Calculated properties

- Dy₃Pr₂Si₄ in P2₁/c, (11-1) surface plane: r²SCAN E_surf 1.28 J m-2
- Li5Mg2Ag5 in C2/m, (010) surface: r²SCAN E_surf 0.74 J m-2
- O₆ScY₃ in R-3, (21-31) surface plane: r²SCAN E_surf 1.38 J m-2
- GeSb₂Se₄ in R3m, (11-20) surface plane: r2SCAN+rVV10 E_surf 0.47 J m-2